Simulation summary

| Compound | System | Functional | Remark | ¹⁷O quadrupolar coupling constant C_Q [MHz] |
|---|---|---|---|---|
| amorphous InGaZnO4 of low density (5.24 g/cm³) | O atom (bonded to 2 In, 1 Ga and 1 Zn; 3.77 Å from the defect) at interstitial H (charge -1; as H on metal; nearest metals Zn at 1.8 Å, In at 1.9 Å, Zn at 2.7 Å, Ga at 2.7 Å and In at 2.8 Å) | LAK on r2SCAN geometries | such values missed their lab check; a learned potential made the glass; usually not the lowest form at this charge; includes a lasting rearrangement of the glass | -2.08 |